First-principles data

r²SCAN predicts that Y diffusion along the Σ11 (113)[1-10] symmetric tilt grain boundary in fcc Rh (remark: this method missed its lab check) has an Em of the substitutional Y–Rh vacancy pair along [1-10] of 2.64 eV and an Em of the substitutional Y–Rh vacancy pair along [33-2] of 3.12 eV. r²SCAN gives yttrium diffusion along the coincidence-site-lattice interface between rhodium (111) and titanium-terminated TiN(111) (16:13 surface unit cells, twist angle 13.9°, in-plane strain in TiN of -0.4% and -0.4%) (remark: this method missed its lab check; an idealized interface) an Em of the substitutional Y–Rh vacancy pair along [-101] of 1.88 eV and an Em of the substitutional Y–Rh vacancy pair along [1-21] of 1.88 eV.